Computed values

According to r2SCAN, CdPdLa in P-62m, no. 189 has a mean Bader charge on lanthanum atoms of 1.43 e, a mean Bader charge on palladium atoms of -1.19 e and a mean Bader charge on cadmium atoms of -0.25 e.

At the r2SCAN+rVV10 level, C4H7LiO6 in P21/c, no. 14 shows a conduction-band effective mass along b of 4.0 mₑ and an effective mass of electrons along the crystallographic a axis of 7.5 mₑ.

At the r2SCAN level, Tl2Zr6H in Fm-3m, no. 225 shows a Fermi-level density of states of 0.49 per eV per atom.

At the r2SCAN+rVV10 level, BaSrIn2Cl6 in R3 shows an occupied Cl 3p band center relative to the valence band maximum of -2.62 eV.